Compound  Symmetry  Method  Mass of Al taken up in step 1 relative to initial sample mass [%]
Tl2ZrO3  P21/m  DFT-r2SCAN  2.5
Fe5Ir3  Cmmm  DFT-r2SCAN  2.5
LaMg<sub>6</sub>Ge<sub>2</sub>  P4/mmm  DFT-r2SCAN  18.8